Within SevenNet-0 (machine-learned potential), BaPdAsO6 in P312 is found to have an elastic tensor component C44 of 31.28 GPa, a polycrystalline Poisson's ratio ν (Hill average) of 0.340, a longitudinal wave velocity of the polycrystalline aggregate of 5.085 km/s, a transverse sound velocity v_t of the polycrystalline aggregate of 2.502 km/s and a θ_D from the mean sound velocity of 338.4 K. Zr2Pt2GaBi in I-42d was studied in PET-OMat-S (machine-learned potential), where its elastic tensor component C44 equals 60.23 GPa, its polycrystalline Poisson's ratio ν (Hill average) equals 0.302, its longitudinal wave velocity of the polycrystalline aggregate equals 4.258 km/s, its transverse sound velocity v_t of the polycrystalline aggregate equals 2.266 km/s and its θ_D from the mean sound velocity equals 270.3 K. SnGeSi4 in P3m1 was studied in PET-OMat-S (machine-learned potential), where its elastic tensor component C44 equals 40.39 GPa, its polycrystalline Poisson's ratio ν (Hill average) equals 0.229, its calculated Vickers hardness (empirical relation) equals 6.840 GPa, its longitudinal wave velocity of the polycrystalline aggregate equals 5.974 km/s, its transverse sound velocity v_t of the polycrystalline aggregate equals 3.541 km/s and its θ_D from the mean sound velocity equals 409.0 K. Within GGA-PBEsol, AgCuSn in P-6m2 is found to have an elastic tensor component C44 of -8.29 GPa. ZnVGe in P4/nmm was studied in SevenNet-l3i5 (machine-learned potential), where its elastic tensor component C44 equals 18.93 GPa and its polycrystalline Poisson's ratio ν (Hill average) equals 0.390. Within SevenNet-l3i5 (machine-learned potential), Ir3Ga in P4/mmm is found to have an elastic tensor component C44 of 62.37 GPa, a polycrystalline Poisson's ratio ν (Hill average) of 0.383, a longitudinal wave velocity of the polycrystalline aggregate of 4.441 km/s, a transverse sound velocity v_t of the polycrystalline aggregate of 1.934 km/s and a θ_D from the mean sound velocity of 265.9 K. CuSn2Sb in R-3m was studied in PET-OMat-S (machine-learned potential), where its elastic tensor component C44 equals 28.05 GPa, its polycrystalline Poisson's ratio ν (Hill average) equals 0.367, its longitudinal wave velocity of the polycrystalline aggregate equals 3.292 km/s, its transverse sound velocity v_t of the polycrystalline aggregate equals 1.509 km/s and its θ_D from the mean sound velocity equals 174.4 K. GeSiS4 in I-4 was studied in PET-OMAD-S (machine-learned potential), where its elastic tensor component C44 equals 26.10 GPa, its polycrystalline Poisson's ratio ν (Hill average) equals 0.220, its longitudinal wave velocity of the polycrystalline aggregate equals 4.282 km/s, its transverse sound velocity v_t of the polycrystalline aggregate equals 2.567 km/s and its θ_D from the mean sound velocity equals 298.8 K. Within PET-OMAD-S (machine-learned potential), CaIn2Ge2 in P-3m1 is found to have an elastic tensor component C44 of 26.18 GPa, a polycrystalline Poisson's ratio ν (Hill average) of 0.262, a longitudinal wave velocity of the polycrystalline aggregate of 3.908 km/s, a transverse sound velocity v_t of the polycrystalline aggregate of 2.218 km/s and a θ_D from the mean sound velocity of 252.9 K. Within PET-MAD-S 1.6 (machine-learned potential), Ca4SrO5 in I4/m is found to have an elastic tensor component C44 of 68.71 GPa, a polycrystalline Poisson's ratio ν (Hill average) of 0.207, a longitudinal wave velocity of the polycrystalline aggregate of 7.215 km/s, a transverse sound velocity v_t of the polycrystalline aggregate of 4.386 km/s and a θ_D from the mean sound velocity of 591.3 K. Ga7P3As2Sb2 in R3m was studied in PET-OMat-S (machine-learned potential), where its elastic tensor component C44 equals 32.19 GPa, its polycrystalline Poisson's ratio ν (Hill average) equals 0.244, its calculated Vickers hardness (empirical relation) equals 5.415 GPa, its longitudinal wave velocity of the polycrystalline aggregate equals 4.708 km/s, its transverse sound velocity v_t of the polycrystalline aggregate equals 2.739 km/s and its θ_D from the mean sound velocity equals 312.9 K. Within GGA-PBEsol, CoGaGe in F-43m is found to have an elastic tensor component C44 of 49.86 GPa, a polycrystalline Poisson's ratio ν (Hill average) of 0.355, a longitudinal wave velocity of the polycrystalline aggregate of 5.082 km/s, a transverse sound velocity v_t of the polycrystalline aggregate of 2.411 km/s and a θ_D from the mean sound velocity of 331.8 K. LuSi2TaO8 in I-4 was studied in PET-OMAD-S (machine-learned potential), where its elastic tensor component C44 equals 81.11 GPa, its polycrystalline Poisson's ratio ν (Hill average) equals 0.300, its longitudinal wave velocity of the polycrystalline aggregate equals 6.734 km/s, its transverse sound velocity v_t of the polycrystalline aggregate equals 3.602 km/s and its θ_D from the mean sound velocity equals 561.1 K. LiAlC2O6 in R-3 was studied in PET-OMat-S (machine-learned potential), where its elastic tensor component C44 equals 20.23 GPa, its polycrystalline Poisson's ratio ν (Hill average) equals 0.239, its longitudinal wave velocity of the polycrystalline aggregate equals 7.043 km/s, its transverse sound velocity v_t of the polycrystalline aggregate equals 4.126 km/s and its θ_D from the mean sound velocity equals 654.5 K. In3Al4P7 in R3m was studied in PET-OMAD-S (machine-learned potential), where its elastic tensor component C44 equals 30.24 GPa, its polycrystalline Poisson's ratio ν (Hill average) equals 0.297, its calculated Vickers hardness (empirical relation) equals 5.269 GPa, its longitudinal wave velocity of the polycrystalline aggregate equals 5.851 km/s, its transverse sound velocity v_t of the polycrystalline aggregate equals 3.143 km/s and its θ_D from the mean sound velocity equals 370.3 K. Within MEAM (force field), Nb5Fe in P4/mmm is found to have an elastic tensor component C44 of 31.33 GPa, a polycrystalline Poisson's ratio ν (Hill average) of 0.401, a longitudinal wave velocity of the polycrystalline aggregate of 5.105 km/s, a transverse sound velocity v_t of the polycrystalline aggregate of 2.073 km/s and a θ_D from the mean sound velocity of 272.6 K. Within PET-OMat-S (machine-learned potential), Al5P2AsSb2 in R3m is found to have an elastic tensor component C44 of 30.79 GPa, a polycrystalline Poisson's ratio ν (Hill average) of 0.264, a calculated Vickers hardness (empirical relation) of 5.204 GPa, a longitudinal wave velocity of the polycrystalline aggregate of 5.591 km/s, a transverse sound velocity v_t of the polycrystalline aggregate of 3.166 km/s and a θ_D from the mean sound velocity of 359.0 K. Within MACE-MPA-0 (machine-learned potential), SnPAsO6 in P312 is found to have an elastic tensor component C44 of 31.33 GPa, a polycrystalline Poisson's ratio ν (Hill average) of 0.317, a longitudinal wave velocity of the polycrystalline aggregate of 6.264 km/s, a transverse sound velocity v_t of the polycrystalline aggregate of 3.244 km/s and a θ_D from the mean sound velocity of 470.8 K. KAuTe2 in P4/mbm was studied in PET-OMat-S (machine-learned potential), where its elastic tensor component C44 equals 6.05 GPa, its polycrystalline Poisson's ratio ν (Hill average) equals 0.260, its longitudinal wave velocity of the polycrystalline aggregate equals 2.053 km/s, its transverse sound velocity v_t of the polycrystalline aggregate equals 1.170 km/s and its θ_D from the mean sound velocity equals 118.3 K. Within HISS, Y2CuIn in Fm-3m is found to have an elastic tensor component C44 of 46.62 GPa, a polycrystalline Poisson's ratio ν (Hill average) of 0.253, a longitudinal wave velocity of the polycrystalline aggregate of 4.436 km/s, a transverse sound velocity v_t of the polycrystalline aggregate of 2.551 km/s and a θ_D from the mean sound velocity of 290.8 K. BaRuNiGe2 in I-4m2 was studied in SevenNet-0 (machine-learned potential) (remark: doubtful: it relaxed to a cell whose proportions differ from the given one's by over 8%), where its elastic tensor component C44 equals 24.06 GPa, its polycrystalline Poisson's ratio ν (Hill average) equals 0.333, its longitudinal wave velocity of the polycrystalline aggregate equals 3.557 km/s, its transverse sound velocity v_t of the polycrystalline aggregate equals 1.781 km/s and its θ_D from the mean sound velocity equals 214.9 K. Ti3MoN4 in P-6m2 was studied in PET-OMAD-S (machine-learned potential), where its elastic tensor component C44 equals 169.7 GPa, its polycrystalline Poisson's ratio ν (Hill average) equals 0.209, its longitudinal wave velocity of the polycrystalline aggregate equals 9.177 km/s, its transverse sound velocity v_t of the polycrystalline aggregate equals 5.569 km/s and its θ_D from the mean sound velocity equals 865.5 K. Within PET-OMAD-S (machine-learned potential), SrCaO2 in R-3m is found to have an elastic tensor component C44 of 68.61 GPa, a polycrystalline Poisson's ratio ν (Hill average) of 0.239, a longitudinal wave velocity of the polycrystalline aggregate of 6.530 km/s, a transverse sound velocity v_t of the polycrystalline aggregate of 3.826 km/s and a θ_D from the mean sound velocity of 510.6 K. Within PET-OMat-S (machine-learned potential), Pb2Ge7Si3 in P3m1 is found to have an elastic tensor component C44 of 25.23 GPa, a polycrystalline Poisson's ratio ν (Hill average) of 0.261, a longitudinal wave velocity of the polycrystalline aggregate of 4.064 km/s, a transverse sound velocity v_t of the polycrystalline aggregate of 2.311 km/s and a θ_D from the mean sound velocity of 258.8 K.